DFT results

Ba2O6RuV (P4/mmm, #123) (+2% [110] uniaxial strain, lateral dimensions fixed) was studied in DFT-PBE (remark: doubtful), where its DOS spin polarization near EF equals -7.20 %.